Simulation summary

| Compound | Case | Theory | Remark | +2/+1 trap level above the Si₀.₇₅Ge₀.₂₅ valence band edge [eV] | +1/0 trap level above the Si₀.₇₅Ge₀.₂₅ valence band edge [eV] | -1/-2 trap level above the Si₀.₇₅Ge₀.₂₅ valence band edge [eV] |
|---|---|---|---|---|---|---|
| Si vacancy with added 2 H near the interface of pseudomorphic Si0.75Ge0.25 on Si(001) | z = 3.4 Å into Si, with z = 0 at interface 1 | HSE | one site in one model; one charge is only metastable; this method missed its lab check | -0.34 | -0.26 | 1.04 |